Simulation summary

When Cs6MgS4 [P63mc] is calculated with r²SCAN with spin-orbit coupling, the Rashba-like share of the spin pattern at the bottom of the conduction band (r2SCAN meta-GGA) is 0.00 % and the valence-band-edge valley splitting calculated with r²SCAN is 0.000 meV.